First-principles data

Formula & System & Method & Remark & Thermochemical threshold energy at 0 K [eV] \\
\hline
gas-phase dissociative ionization e⁻ + Y(NH2)(OEt)2 → Y(NH2)(OEt) + OEt⁺ (rearranged) + 2 e⁻ & - & B2GP-PLYP-D3(BJ)//ωB97X-D3(BJ) & not checked against measurements & 11.11 \\
the gas-phase dissociative ionization e⁻ + LaCl2(NEt2) → LaCl(NEt2)⁺ (rearranged) + Cl + 2 e⁻ & - & B2GP-PLYP-D3(BJ)//ωB97X-D3(BJ) & not checked against measurements & 10.33 \\
gas-phase ion-pair production from MoO$_2$Cl$_2$(thf) by electron impact, giving MoOCl$_2$(thf)⁺ + O⁻ & thf: tetrahydrofuran & ωB97M-V//ωB97X-D3(BJ) & not checked against measurements & 11.09 \\
gas-phase dissociative ionization e⁻ + TiCl3(hfac) → TiCl2(hfac) + Cl⁺ + 2 e⁻ & hfac: hexafluoroacetylacetonato & r²SCAN-D4//ωB97X-D3(BJ) & not checked against measurements & 16.13 \\
gas-phase ion-pair formation e⁻ + Te(NMe2)2 → Te(NMe2)⁻ + NMe2⁺ (rearranged) + e⁻ & - & CCSD(T)//ωB97X-D3(BJ) & not checked against measurements & 5.91 \\
gas-phase dissociative ionization e⁻ + InMe3(NCMe) → InMe2(NCMe)⁺ + CH3 + 2 e⁻ & NCMe: acetonitrile & CCSD(T)//ωB97X-D3(BJ) & not checked against measurements & 7.65 \\
gas-phase dissociative electron attachment e⁻ + PtCp2 → PtCp⁻ + Cp & - & ωB97M-V//ωB97X-D3(BJ) & not checked against measurements & 2.05 \\
gas-phase ion-pair formation e⁻ + ScPhCl2 → ScPhCl⁺ + Cl⁻ + e⁻ & - & PBE0-D3(BJ)//ωB97X-D3(BJ) & not checked against measurements & 7.77 \\
gas-phase dissociative electron attachment e⁻ + AsMe2(NEt2) → AsMe2 + NEt2⁻ & - & B2GP-PLYP-D3(BJ)//ωB97X-D3(BJ) & not checked against measurements & 1.72 \\
gas-phase ion-pair formation e⁻ + CrCp(CO)2(NO) → CrCp(CO)2⁺ + NO⁻ + e⁻ & - & r²SCAN-D4//ωB97X-D3(BJ) & not checked against measurements; the double hybrid and the other functionals disagree & 9.78 \\
the gas-phase ion-pair formation e⁻ + Te(tBu)Cl → TeCl⁻ + tBu⁺ + e⁻ & - & CCSD(T)//ωB97X-D3(BJ) & not checked against measurements & 6.62 \\
gas-phase dissociative ionization e⁻ + IrCp(vtms) → IrCp⁺ + SiMe3(vinyl) + 2 e⁻ & vtms: vinyltrimethylsilane & PBE0-D3(BJ)//ωB97X-D3(BJ) & not checked against measurements & 9.99 \\
gas-phase dissociative ionization e⁻ + ZrF(NMe2)2 → ZrF(NMe2) + NMe2⁺ (rearranged) + 2 e⁻ & - & B2GP-PLYP-D3(BJ)//ωB97X-D3(BJ) & not checked against measurements; a ground state's spin is unsure & 9.90 \\
gas-phase dissociative electron attachment e⁻ + Pt(CO)3(CNMe) → Pt(CO)3 + CNMe⁻ (as loosely held pieces) & CNMe: methyl isocyanide & ωB97M-V//ωB97X-D3(BJ) & not checked against measurements & 1.02 \\
gas-phase dissociative ionization e⁻ + Ta(NMe2)5 → Ta(NMe2)4 + NMe2⁺ (rearranged) + 2 e⁻ & - & B2GP-PLYP-D3(BJ)//ωB97X-D3(BJ) & not checked against measurements & 8.78 \\
gas-phase dissociative electron attachment e⁻ + SnH3(hmds) → SnH2(hmds)⁻ + H & hmds: bis(trimethylsilyl)amido & r²SCAN-D4//ωB97X-D3(BJ) & not checked against measurements & 0.73 \\